DFT results

Within rVV10, a two-dimensional crystal of S<sub>6</sub>Sn<sub>2</sub>Ta (C2/m) (2 layers) is found to have a density of states N(E) averaged over approximately E<sub>F</sub> ± 0.2 eV of 0.221 states/eV per atom.

Within r2SCAN+SOC, a Ta-on-Hf substitution (TaHf) in HfTe<sub>6</sub>TiZr (P3m1) (1 in 4) is found to have a density of states N(E) averaged over approximately E<sub>F</sub> ± 0.4 eV of 0.393 states/eV per atom.

Mg<sub>3</sub>S<sub>2</sub>Se<sub>5</sub>Zn<sub>4</sub> (R3m) was studied in HSE, where its cell parameter a equals 4.043 Å and its unit cell dimension c equals 69.69 Å.

Ca<sub>3</sub>O<sub>4</sub>Sr (Pm-3m) was studied in r2SCAN+D3(BJ), where its computed max. energy gap near E<sub>F</sub> equals 3.883 eV and its computed energy of the lowest unoccupied state relative to the highest occupied state equals 3.883 eV.

Mo substituting for W in Sc2WRh9 (P4/mmm) (1 in 4) was studied in r²SCAN, where its cell parameter a equals 3.868 Å, its unit cell dimension c equals 11.67 Å, its mean distance between the dopant and its 12 nearest neighbours equals 2.693 Å and its relative change in volume per atom equals -0.032 %.

A neutral Ge interstitial in Rh2Zn4GeSi (P-6m2) (32-atom cell) was studied in r2SCAN+SOC (remark: doubtful: the average over energy may be far from the value at the Fermi level itself, and can even change the other way), where its density of states N(E) averaged over approximately E<sub>F</sub> ± 0.4 eV equals 0.228 states/eV per atom.

The (100) surface of CaAuInGa (C2/m) (15.6 Å film) was studied in HISS, where its E<sub>vac</sub> − E<sub>F</sub> equals 3.3 eV.

Within r2SCAN+rVV10, Ge substituting for Ta in 2H-TaSe2 (P63/mmc) (1 in 8) (remark: doubtful: the cells may differ in a second way, such as a distortion that only some of them made, so their differences needn't come from the stated change) is found to have a density of states N(E) averaged over approximately E<sub>F</sub> ± 0.4 eV of 0.564 states/eV per atom.

Within HSEsol, a Nb<sub>5</sub>Ti(100) slab (Cmmm) (9.2 Å film) is found to have a density of states N(E) averaged over approximately E<sub>F</sub> ± 0.2 eV of 1.045 states/eV per atom.

A neutral Si-on-vanadium antisite (Si<sub>V</sub>) in CSiV<sub>2</sub> (P6<sub>3</sub>/mmc) (32-atom cell, from the pure elements) was studied in GGA-PBEsol, where its energy of formation equals 3.3 eV.

a HfMo<sub>8</sub>Nb<sub>2</sub>(001) slab (C2/m) (6.9 Å film) was studied in r²SCAN, where its E<sub>vac</sub> − E<sub>F</sub> equals 3.7 eV.

Ga<sub>2</sub>MgPd<sub>5</sub> (Fmmm) was studied in SG4, where its computed bandgap equals 0.0 eV.

Rh<sub>3</sub>S<sub>8</sub> (R-3) was studied in r2SCAN+rVV10, where its density of states N(E) averaged over approximately E<sub>F</sub> ± 0.4 eV equals 0.338 states/eV per atom.

A neutral Au vacancy (VAu) (10-fold site) in AgAu<sub>5</sub>Sb (P4/mmm) (28-atom cell) was studied in HSE, where its density of states N(E) averaged over approximately E<sub>F</sub> ± 0.4 eV equals 0.307 states/eV per atom.

Within MVS, a HfMgSn<sub>2</sub>(11-20) slab (R-3m) (8.3 Å film) is found to have a density of states N(E) averaged over approximately E<sub>F</sub> ± 0.2 eV of 0.428 states/eV per atom.

A neutral O vacancy (VO) (site 3 of 4) in FeLiO<sub>4</sub>Si (Pc) (28-atom cell) was studied in r²SCAN (remark: doubtful), where its net spin magnetisation per cell equals 20 μ_B.

In<sub>2</sub>LaSc<sub>2</sub>YZn<sub>2</sub> (P-4m2) was studied in HSE, where its formation enthalpy equals -0.4 eV per atom.

Within HISS, a F<sub>6</sub>LaNaRb<sub>2</sub>(100) slab (I4/m) (6.3 Å film) (remark: doubtful: it includes the strain energy of another functional's geometry) is found to have a specific surface energy of 0.3 J/m^2.

AlIn<sub>5</sub>PSb<sub>5</sub> (P1) was studied in HSE12, where its computed max. energy gap near E<sub>F</sub> equals 0.712 eV and its computed energy of the lowest unoccupied state relative to the highest occupied state equals 0.712 eV.

Within AM05, a neutral F interstitial in LuCu2O4 (I41/a) (28-atom cell) is found to have a density of states N(E) averaged over approximately E<sub>F</sub> ± 0.4 eV of 0.381 states/eV per atom, a spin polarisation in the vicinity of the Fermi level of 1.37 %, a net spin magnetisation per cell of 0.244 μ_B and a maximum spin magnetic moment on a single atom of 0.036 μ_B.

Within HSE, NaFeO6I (P312) is found to have a net magnetic moment μ of 0.2 μ_B/atom.

Within WC, Ga substituting for Al (next to 8 Al, 3 Mo and 1 W) in WMo2Al8 (C2/m) (1 in 24) (remark: doubtful: it includes the strain energy of another functional's geometry) is found to have a substitution energy E<sub>sub</sub> of 0.2 eV.

Within HSE, Sn substituting for Co in L12 TaCo3 (Pm-3m) (1 in 24) (remark: doubtful: it includes the strain energy of another functional's geometry) is found to have a substitution energy E<sub>sub</sub> of 0.7 eV.

Within r²SCAN, a half-Heusler GeNiZr(110) slab (F-43m) (8.2 Å film) is found to have an ionisation energy of 3.9 eV.

A Cu-on-Pt substitution (CuPt) in Cr3Si-type PtTa<sub>3</sub> (1 in 8) was studied in HSE, where its substitution energy E<sub>sub</sub> equals 2.4 eV.

A Lu-on-La substitution (LuLa) in Al<sub>5</sub>AuLaPt (Imm2) (1 in 4) was studied in GGA-PBEsol, where its substitution energy E<sub>sub</sub> equals 0.9 eV.

Within vdW-DF2, a N-on-S substitution (NS) (site 3 of 5) in NbS<sub>5</sub>Te<sub>3</sub>W<sub>3</sub> (P3m1) (1 in 15) (remark: doubtful) is found to have a density of states N(E) averaged over approximately E<sub>F</sub> ± 0.4 eV of 0.385 states/eV per atom.

A neutral Fe-on-Ga antisite (FeGa) (next to 1 Fe, 1 Ga and 2 Ir) in FeGa<sub>4</sub>IrY<sub>2</sub> (Amm2) (32-atom cell) was studied in GGA-PBEsol (remark: not the ground state), where its density of states N(E) averaged over approximately E<sub>F</sub> ± 0.4 eV equals 0.772 states/eV per atom, its spin polarisation in the vicinity of the Fermi level equals -24.99 %, its net spin magnetisation per cell equals 9.503 μ_B and its maximum spin magnetic moment on a single atom equals 2.290 μ_B.

Ag<sub>2</sub>GeHgSe<sub>2</sub>Te<sub>2</sub> (Fmm2) was studied in DFT-LDA, where its computed bandgap equals 0.0 eV.

Within GGA-PBEsol, PPdSr (P6<sub>3</sub>/mmc) is found to have a cell volume per atom of 21 Å³ per atom.

AgAlCd<sub>2</sub>Te<sub>4</sub> (I-42m) was studied in HSE, where its formation enthalpy equals -0.5 eV per atom.

Within r²SCAN, an Au<sub>3</sub>Pd<sub>4</sub>(010) slab (Immm) (3.9 Å film) is found to have a computed bandgap of 0.0 eV.